* otherwise adsorbate-free Ge(001)-(2×1), reaction C(CH3)3* → H* + CH2C(CH3)2(g) (β-hydride elimination; the group's β H atom goes to a surface Ge atom that is two bonds from its site) at the two atoms of one dimer (Ge-C(CH3)3 and Ge-H), 2.56 nm² cell: r²SCAN+rVV10 H-Ge internuclear distance across the new bond in the optimized product structure 1.55 Å